bare RuAl(110), surface Ru atom (bonded to 6 Al and 4 Ru, and to 2 C and Ru of the adsorbate; 0.3 Å above the adsorbate-free surface's top heavy atom) beside reacted RuCp2 (split into C10H9Ru (on Al and Ru) and H (on Ru)), coverage 1.00 per nm²; r2SCAN+rVV10 (remark: other products may be lower); shortest bond length Ru-Al: 2.58 Å; longest bond length Ru-Al: 2.79 Å; shortest bond length Ru-Ru: 2.93 Å; longest bond length Ru-Ru: 3.17 Å; shortest bond length Ru-C (to the adsorbate): 2.13 Å; longest bond length Ru-C (to the adsorbate): 2.34 Å